Calculated properties

- brianite (Na<sub>2</sub>CaMg(PO<sub>4</sub>)<sub>2</sub>): DFT (r2SCAN) shear modulus 51 GPa, Young's modulus 130 GPa
- GeI<sub>2</sub> (P6<sub>3</sub>/m): r²SCAN+rVV10 magnetic moment 0.00 μB/atom
- Cu<sub>11</sub>O<sub>12</sub> (C2/m): r²SCANh formation energy -0.74 eV/atom
- Rh (Amm2): DFT (r2SCAN) density 12.13 g/cm³, energy above competing phases 72 meV/atom, cohesive energy 5.37 eV/atom, states at Fermi level 1.28 per eV per atom [experimental value: Rh (Fm-3m): cohesive energy = 5.98 eV per atom (heat of sublimation); Rh (fcc, Fm-3m): density = 12.44 g/cm³ (293 K)]
- Cu<sub>4</sub>Te<sub>5</sub>S (Pmmn): DFT (r2SCAN) formation energy -0.02 eV/atom
- NaLiPt<sub>4</sub>Al<sub>8</sub> (P-3m1): DFT (r2SCAN) bulk modulus 66 GPa
- Sc<sub>2</sub>HfFe<sub>5</sub>Co (R-3m): DFT (r2SCAN) magnetic moment 1.17 μB/atom
- wurtzite BeS: r²SCAN+rVV10 formation energy -1.23 eV/atom [experimental value: BeS (F-43m): formation enthalpy = -55.8 kcal/mol (298 K)]